DFT results

Formula  Symmetry  Case  Method  Remark  Result  lab value
ScInTe3  Pnma  temperature: 300, grain: 20  r2SCAN  -  r2SCAN Boltzmann-transport lattice thermal conductivity κl along the best-conducting direction at 300 K 3.43 W m⁻¹ K⁻¹; r2SCAN-BTE orientationally averaged lattice thermal conductivity at 300 K in the isotopically pure limit 1.73 W m⁻¹ K⁻¹; four-phonon contribution to the total scattering rate of heat-carrying phonons at 300 K (BTE, r2SCAN) 11.5 %; phonon MFP at 50% of cumulative κL at 300 K from the Boltzmann transport equation with r2SCAN 34.0 nm; κph,a (300 K, r2SCAN BTE) 0.80 W m⁻¹ K⁻¹; lattice thermal conductivity along the b axis at 300 K (BTE, r2SCAN) 3.43 W m⁻¹ K⁻¹  -
Mg2Te3O8  C2/c  -  AMSET without the carriers' screening of phonons (r2SCAN's bands fitted to HSE06's, with spin-orbit coupling)  -  AMSET electron drift mobility at T = 900 K 1 cm²/(V s); peak n-type thermoelectric power factor S²σ at 900 K from AMSET 2.2 μW/(cm K²); Seebeck coefficient calculated with AMSET at 900 K and an electron concentration of 10¹⁹ cm⁻³ -564 μV K⁻¹; peak dimensionless figure of merit for electron carriers at 900 K with an assumed phonon thermal conductivity κph 0.19; μe (AMSET, 900 K, second-best axis) 0.0 cm²/(V s); inverse electron lifetime due to polar phonons in the impurity-free crystal at 900 K 1150.0 per ps  -
PbCa2Si3O9  P-1  -  HSE06  -  computed smallest direct band-gap energy Eg,dir 5.78 eV; computed SOC-corrected band gap 5.44 eV  -
Sc2(CN2)3  R-3c  -  r2SCAN  -  density ρ 2.35 g/cc; decomposition energy ΔEd (compound minus competing phases) -66 meV/atom; cohesive energy 6.29 eV per atom  -
Ta2CeO6  P4/mmm  -  r2SCAN  the magnetic order is undecided  magnetization M 0.13 μB per atom  -
AlSc3O6  R-3  temperature: 300  HSE06  -  component of the lattice thermal conductivity tensor along c at 300 K (DFT-HSE06, BTE) 15.87 W m⁻¹ K⁻¹  -
KErTe2  R-3m  -  HSE06  4f levels left out  computed smallest direct band-gap energy Eg,dir 3.08 eV  -
SnGaDy2  P21/m  -  r2SCAN+rVV10, with independent particles  -  film extinction coefficient at 193 nm 2.38; film n at 193 nm 1.40  -
TiZrN2  R-3m  -  Meep, on r2SCAN  -  dense-line contrast of the mask 98.7 %; reticle-induced offset in best focus between two pitches 6.5 nm  -
Al3O3N  R-3m  -  DD-RSH-CAM  -  computed electronic band gap 7.32 eV  -
Zn3Au2Y(30-31)  P6/mmm  -  r2SCAN  perhaps lowered by a distortion  surface energy γ 1.24 J/m^2  -
Al2Ag5Mg  I4/mmm  -  r2SCAN, from the Fermi surface  -  ⟨ωp⟩ 7.33 eV  -
InLaSrO4(1 1 0)  Pca21  -  r2SCAN  -  surface energy γ 1.14 J/m^2  -
GaBe2CuTe4  I-42m  -  derived from AMSET without the carriers' screening of phonons (r2SCAN's bands fitted to HSE06's, with spin-orbit coupling), and from the phonons' Boltzmann equation (r2SCAN)  -  maximum p-type thermoelectric figure of merit at 600 K (κL scaled from 300 K) 0.122  -
SrLiSb  Pnma  -  HSE06  -  birefringence Δn (λ = 193 nm, HSE06 bands) 0.256; HSE06 refractive index at 193 nm 1.22  -
orthorhombic Ca2Si  Pnma  -  r2SCAN+rVV10  -  computed EP at the smallest direct gap 0.00 eV  -
BaSnB2O6  R-3  -  r2SCANh  -  magnetization M 0.00 μB per atom  -
CrTiVTe4  Cm  -  Boltzmann equation in r2SCAN  -  fraction of the phonon thermal conductivity carried by interband tunneling at 300 K (r2SCAN BTE) 6.06 %; mean phonon Γ/ω at 300 K (r2SCAN BTE) 2.19 %  -
InCo2Nd  Pmma  -  r2SCAN  -  density ρ 8.09 g/cc; decomposition energy ΔEd (compound minus competing phases) 72 meV/atom; DOS at the Fermi level 0.58 per eV per atom  -
Hf2BN  Cmcm  -  HSE06  -  computed electronic band gap 0.00 eV  -
Al2C  P63/mmc  (10-10) surface  r2SCAN  -  surface energy γ 1.27 J/m^2  -
HfScNaO4  Pmc21  -  HSE06, on the structure from r2SCAN, of the electrons alone, at long wavelengths  -  birefringence at the HSE06 level 0.132; HSE06 refractive index 1.908  -
Hf2InC MAX phase  P63/mmc  -  r2SCAN+rVV10  -  width of the photon-energy interval showing hyperbolic behaviour 0.00 eV; C* 1; L* value 75; redness (a*) 1; b* (yellowness/blueness) 0.0; smallest principal value of ħω_p 2.07 eV  -
NbBiO4  P-1  -  r2SCAN  -  density ρ 7.36 g/cc; decomposition energy ΔEd (compound minus competing phases) 7 meV/atom; cohesive energy 5.62 eV per atom  NbBiO4 (phase not stated): density = 7.297 g/cm³ (from XRD lattice parameters)
InCdSbTe  Pmn21  -  r2SCAN  -  formation energy per atom -0.39 eV per atom  -
Hf3O(01-12)  R-3c  -  r2SCAN  -  surface energy γ 2.22 J/m^2  -
Al2GeSe  Pna21  -  r2SCAN  -  formation energy per atom -0.43 eV per atom  -
AgIn3P2Te2  P-4m2  -  r2SCAN+rVV10  -  magnetization M 0.00 μB per atom  -
monazite LaPO4  -  -  r2SCAN  -  magnetization M 0.00 μB per atom  -
NbLi3S4  P-43m  -  HSE06  -  computed electronic band gap 3.76 eV  -
WIn6O12  R-3  -  r2SCANh  -  static k value 35.2  -
ZrSn2O6  P-31m  -  r2SCAN  -  κph,a (300 K, r2SCAN BTE) 17.68 W m⁻¹ K⁻¹; lattice thermal conductivity along the b axis at 300 K (BTE, r2SCAN) 17.68 W m⁻¹ K⁻¹; κL,c(300 K) from DFT (r2SCAN) + phonon BTE 15.59 W m⁻¹ K⁻¹; phonon MFP at 50% of cumulative κL at 300 K from the Boltzmann transport equation with r2SCAN 76.2 nm; r2SCAN-BTE orientationally averaged lattice thermal conductivity at 300 K in the isotopically pure limit 17.45 W m⁻¹ K⁻¹; four-phonon contribution to the total scattering rate of heat-carrying phonons at 300 K (BTE, r2SCAN) 2.4 %  -